DFT results

We ran PET-OMat-S (machine-learned potential) on ordered AlP$_{0.75}$As$_{0.25}$ (Amm2) and found that its formation energy is -0.6 eV atom⁻¹.
We ran HISS on BaSrCa$_4$La$_2$Ni$_2$ (I4/mmm) and found that its density of states within about 0.4 eV of the Fermi energy is 0.700 states/eV per atom, its highest Γ-point phonon frequency of the simulation cell is 178.1 cm⁻¹ and its enthalpy of mixing ΔH$_{mix}$ from the P4/mmm end members SrCa$_2$LaNi and BaCa$_2$LaNi is 2.843 meV per atom.